DFT-PBEsol run on isolated W adatom on Al(111) whose top layer contains Mn at a fraction of 1/4 (remark: the adatom is metastable, as it's lower once it enters or rearranges the surface; the adatom is partly embedded, or the surface buckles under it; the added element's arrangement is assumed) finished: shortest distance to an Mn atom at the most stable adsorption site = 2.19 Å, height h at the preferred adsorption site, above the top atom of the clean surface = 0.84 Å, Bader charge at the lowest-energy site = -1.75 e, magnitude of the adatom's Hirshfeld magnetic moment (spin only) at the lowest-energy site = 0.45 μ_B